First-principles data

Formula & Symmetry & Case & Functional & Remark & Result \\
\hline
Ti2CuSb3 & P-4m2 & As-for-Sb substitution (5-fold site), 1-in-12 replacement & DFT (PBEsol) & - & energy of substitution -0.32 eV \\
InAu2Mg3 & Pmc21 & neutral In monovacancy, 24-atom simulation cell, with respect to the elemental phases & r2SCAN+rVV10 & - & defect formation enthalpy ΔH_f 0.81 eV \\
Ca2Ir2Ga & Immm & (100) surface, 6.0 Å film & r2SCAN meta-GGA & - & avg. NN distance r_NN 2.667 angstrom; height difference between the highest and lowest nuclei in the film 4.314 angstrom; closest atom–atom distance 2.458 angstrom \\
(100)-oriented NiIr2Ca2 surface & Immm & t_film = 10.8 Å & DFT-LDA & doubtful & electronic DOS in a window of about ±0.2 eV centered on the Fermi energy 0.822 states/eV per atom \\
YSc2InN4 & C2/m & - & SevenNet-0 (machine-learned potential) & - & Voigt–Reuss–Hill shear modulus 87.32 GPa; Young's modulus (Voigt–Reuss–Hill average) 223.5 GPa; ν_H 0.280; polycrystalline longitudinal sound velocity 7.062 km s⁻¹; polycrystalline shear wave velocity 3.905 km s⁻¹; elastic Debye temperature θ_D 555.6 K \\
In2Al2P3As & Fmm2 & neutral Al-on-In antisite, 32-atom cell, from the pure elements & PET-OMat-S (machine-learned potential) & - & defect formation enthalpy ΔH_f -0.69 eV \\
NiHf4Si & P4/mcc & - & rMS-RPBEl & - & theoretical electronic band gap 0.00 eV \\
Cu2MgSr & P63/mmc & neutral Cu monovacancy, 32-atom host supercell & r2SCAN+SOC & - & electronic DOS in a window of about ±0.4 eV centered on the Fermi energy 0.469 states/eV per atom \\